With PET-OMat-S (machine-learned potential), we obtain for Au1 Ta5 (#12) (remark: without LO-TO splitting) a maximum zone-center phonon frequency (no LO-TO splitting) of 179 cm⁻¹.
With EAM (force field), we obtain for A15 Ta3Au (Pm-3n) (-0.5% biaxial strain in the (001) plane) (remark: without LO-TO splitting) a maximum zone-center phonon frequency (no LO-TO splitting) of 201 cm⁻¹.